gaseous CH3C(O)CHO was studied in PBE0-D3(BJ), where its nearest-neighbor C-H distance equals 1.090 Å, its longest C–H bond distance equals 1.11 Å, its d_min(C-C) equals 1.490 Å, its largest C-C bond distance equals 1.53 Å, its nearest-neighbor C-O distance equals 1.200 Å and its longest C–O bond distance equals 1.21 Å.

gaseous Si(CH3)3(N(C(CH3)(NCH(CH3)2))(CH(CH3)2)) was studied in PBE0-D3(BJ), where its nearest-neighbor C-H distance equals 1.090 Å, its longest C–H bond distance equals 1.10 Å, its d_min(C-C) equals 1.500 Å, its largest C-C bond distance equals 1.52 Å, its nearest-neighbor C-N distance equals 1.280 Å and its longest C–N bond distance equals 1.46 Å.

gaseous CH2CHNCH2 was studied in PBE0-D3(BJ), where its nearest-neighbor C-H distance equals 1.080 Å, its longest C–H bond distance equals 1.10 Å, its C-C distance equals 1.33 Å, its nearest-neighbor C-N distance equals 1.270 Å and its longest C–N bond distance equals 1.39 Å.

Within ωB97X-D3(BJ), gaseous tBuSH⁻ (doublet, in loosely held pieces, anion of: tert-butanethiol) (remark: the ion is at best metastable) is found to have a closest C-H distance of 1.104 Å, a shortest C-C distance of 1.499 Å, a closest C-S distance of 3.676 Å and a closest S-H distance of 1.345 Å.

Within PBE0-D3(BJ), gaseous CH3CH(CH3)NCCH2 is found to have a nearest-neighbor C-H distance of 1.080 Å, a longest C–H bond distance of 1.10 Å, a d_min(C-C) of 1.310 Å, a largest C-C bond distance of 1.52 Å, a nearest-neighbor C-N distance of 1.210 Å and a longest C–N bond distance of 1.46 Å.

gaseous cyclo[CH(CH(CH3)2)CH2CH2CH(CH3)CH2CH2] was studied in PBE0-D3(BJ), where its nearest-neighbor C-H distance equals 1.090 Å, its longest C–H bond distance equals 1.10 Å, its d_min(C-C) equals 1.520 Å and its largest C-C bond distance equals 1.54 Å.

gaseous C2H5Br⁻ (doublet, in loosely held pieces, anion of: bromoethane) was studied in ωB97X-D3(BJ), where its closest C-H distance equals 1.083 Å and its carbon–carbon distance equals 1.487 Å.

Within PBE0-D3(BJ), gaseous SiBr3N(CH3)2 is found to have a nearest-neighbor C-H distance of 1.090 Å, a longest C–H bond distance of 1.10 Å, a bond length d(C–N) of 1.45 Å, a bond length d(Si–N) of 1.69 Å, a nearest-neighbor Si-Br distance of 2.200 Å and a longest Si–Br bond distance of 2.22 Å.

Within PBE0-D3(BJ), gaseous (CH3)2NNH2 is found to have a nearest-neighbor C-H distance of 1.090 Å, a longest C–H bond distance of 1.11 Å, a nearest-neighbor C-N distance of 1.440 Å, a longest C–N bond distance of 1.45 Å, a N-N distance of 1.41 Å and a nearest-neighbor N-H distance of 1.010 Å.

gaseous CHCCHCCCHCHO was studied in PBE0-D3(BJ), where its nearest-neighbor C-H distance equals 1.060 Å, its longest C–H bond distance equals 1.11 Å, its d_min(C-C) equals 1.200 Å, its largest C-C bond distance equals 1.47 Å and its bond length d(C–O) equals 1.21 Å.

Within PBE0-D3(BJ), gaseous dmbd (dmbd: 2,3-dimethylbutadiene) is found to have a nearest-neighbor C-H distance of 1.080 Å, a longest C–H bond distance of 1.09 Å, a d_min(C-C) of 1.340 Å and a largest C-C bond distance of 1.50 Å.

gaseous PhEt (PhEt: ethylbenzene) was studied in PBE0-D3(BJ), where its nearest-neighbor C-H distance equals 1.080 Å, its longest C–H bond distance equals 1.09 Å, its d_min(C-C) equals 1.390 Å and its largest C-C bond distance equals 1.52 Å.

gaseous CH3Br⁻ (doublet, in loosely held pieces, anion of: bromomethane) was studied in ωB97X-D3(BJ), where its closest C-H distance equals 1.083 Å and its C-Br internuclear distance equals 3.893 Å.

gaseous NHEt⁺ (singlet, rearranged, cation of: ethylaminyl radical) was studied in ωB97X-D3(BJ), where its closest C-H distance equals 1.089 Å, its carbon–carbon distance equals 1.469 Å, its closest C-N distance equals 1.282 Å and its closest N-H distance equals 1.015 Å.

Within PBE0-D3(BJ), gaseous CH2CHNH2 is found to have a nearest-neighbor C-H distance of 1.080 Å, a longest C–H bond distance of 1.09 Å, a C-C distance of 1.33 Å, a bond length d(C–N) of 1.38 Å, a nearest-neighbor N-H distance of 1.000 Å and a longest N–H bond distance of 1.01 Å.

Within PBE0-D3(BJ), gaseous CH3CH2C(O)CHCHCCH is found to have a nearest-neighbor C-H distance of 1.060 Å, a longest C–H bond distance of 1.10 Å, a d_min(C-C) of 1.200 Å, a largest C-C bond distance of 1.51 Å and a bond length d(C–O) of 1.21 Å.

gaseous CH2CHCHCCCH2 was studied in PBE0-D3(BJ), where its nearest-neighbor C-H distance equals 1.080 Å, its longest C–H bond distance equals 1.09 Å, its d_min(C-C) equals 1.260 Å and its largest C-C bond distance equals 1.44 Å.

Within PBE0-D3(BJ), gaseous CH2CHC(O)CHCHCCH is found to have a nearest-neighbor C-H distance of 1.060 Å, a longest C–H bond distance of 1.09 Å, a d_min(C-C) of 1.200 Å, a largest C-C bond distance of 1.48 Å and a bond length d(C–O) of 1.22 Å.

gaseous CH3N(CH3)CH2CHNCH3 was studied in PBE0-D3(BJ), where its nearest-neighbor C-H distance equals 1.090 Å, its longest C–H bond distance equals 1.10 Å, its nearest-neighbor C-N distance equals 1.260 Å, its longest C–N bond distance equals 1.45 Å and its C-C distance equals 1.50 Å.

gaseous cyclo[C(CH2CH3)CH2CH2CHCHCH] was studied in PBE0-D3(BJ), where its nearest-neighbor C-H distance equals 1.080 Å, its longest C–H bond distance equals 1.10 Å, its d_min(C-C) equals 1.330 Å and its largest C-C bond distance equals 1.52 Å.

Within ωB97X-D3(BJ), gaseous C2H5Cl⁻ (doublet, in loosely held pieces, anion of: chloroethane) is found to have a closest C-H distance of 1.085 Å and a carbon–carbon distance of 1.484 Å.